Calculated properties

We ran r2SCAN on cadmium incorporated on the silver sublattice in trigonal AgBa2 (P-3m1, No. 164) (on 1 of 9 sublattice sites) and found that its a-axis length is 4.855 angstrom, its unit-cell parameter c is 7.823 angstrom, its average distance from the dopant site to its 6 nearest neighbors is 3.446 angstrom and its relative change in volume per atom is 1.245 %.